Computed values

Within r²SCAN, CaAg10Zn2 (space group Fmmm) (remark: metallic, and in good metals electrons carry most of the heat) is found to have an electronic thermal conductivity κe at 300 K estimated using the Wiedemann-Franz law of 85 W/mK, a K/G of 3.59, a speed of sound (longitudinal) of 3.74 km s⁻¹, a transverse wave speed cT of 1.68 km s⁻¹, a mean acoustic wave velocity of 1.90 km s⁻¹, a Debye temperature TD of 215 K and a lower limit of lattice thermal conductivity of 0.57 W/mK.

Within r²SCAN, LaY6Al2 (space group C2/m) is found to have a V/N of 30 Å³/atom.